Computed values

HfZrVS6 (space group Cm, monoclinic) by HSE06+D3(BJ) → highest spin magnetic moment among all atomic sites 1.077 Bohr magnetons
CaYRh4Sn2 (space group P-6m2, hexagonal), (11-20) face, slab thickness = 8.9 Å by DFT (r2SCAN) → vacuum work function 3.9 eV
C15 PuPt2, neutral Pt on the Pu site, Pt-rich case, periodic cell with 24 atoms by MACE-MPA-0 (machine-learned potential) → E_f -0.9 eV
Fe3Pt4Ni2 (space group C2/m, monoclinic), (100) face, slab thickness = 7.8 Å by DFT (r2SCAN) → density of electronic states g(E) within roughly 0.2 eV on either side of the Fermi level 0.684 states/eV per atom